Computed values

GAM run on Sc2AsPO8 in Amm2 finished: bulk modulus B = 84 GPa